Calculated properties

optB88-vdW run on cubic perovskite SrNbO3 (Pm-3m, No. 221), +1% biaxial strain parallel to (001) finished: near-Fermi-level density of states (DOS, window half-width ≈ 0.2 eV) = 0.251 states/eV per atom
rVV10 run on HfPt2Se5Te (P3m1, No. 156), +0.75% biaxial strain parallel to (0001) finished: near-Fermi-level density of states (DOS, window half-width ≈ 0.2 eV) = 0.182 states/eV per atom, strain energy Es = 1.192 meV/atom, mean in-plane stress σ∥ (positive = tensile) = 1.002 GPa